the reaction Ru(PhEt)(chd)* + O* → Ru(PhEt)* + cyclo[CH(O)CH2CH2CHCHCH]* on Ru(0001) precovered with 7.5 O per nm² (1.59 nm² cell, PhEt: ethylbenzene, chd: 1,3-cyclohexadiene) was studied in rev-vdW-DF2 (remark: this method missed its lab check on clean surfaces' barriers; the clean surface's value is doubtful; only an estimate, as no saddle converged; the clean surface's cell may differ in width; it binds differently on the clean surface), where its energy of the transition state less that on the clean surface, both relative to the gas equals 2.29 eV. the surface reaction HCOOH_ads → COOH_ads + H_ads on Rh(111) with 6.0 × 10¹⁴ cm⁻² of preadsorbed CO (simulation cell of 1.01 nm² in the surface plane) was studied in optB88-vdW//rev-vdW-DF2 (remark: the same calculation in rev-vdW-DF2 missed its lab check on clean surfaces' barriers; the clean surface's value is doubtful), where its energy of the transition state less that on the clean surface, both relative to the gas equals -0.17 eV. Within r²SCAN+rVV10//rev-vdW-DF2, the loss of one O atom from adsorbed MoOCl4 to the Mo(110) surface, leaving MoCl4* and O*, at a chlorine precoverage of 8.0 atoms per nm² (simulation cell of 1.12 nm² in the surface plane) (remark: the same calculation in rev-vdW-DF2 missed its lab check on clean surfaces' barriers; the layer rearranges into a higher form than its reference, and a lower one may exist; it binds differently on the clean surface) is found to have an energy of the transition state less that on the clean surface, both relative to the gas of 5.00 eV.